DFT results

gaseous SiH2(iPr)⁻, singlet, anion of: dihydrido(isopropyl)silicon | ωB97X-D3(BJ) | distance from central Si to ligand H: 1.544 Å | distance from central Si to ligand C: 1.963 Å | smallest C–Si–H valence angle: 96 deg | maximum C-Si-H angle: 97 deg | H–Si–H interatomic angle: 95 deg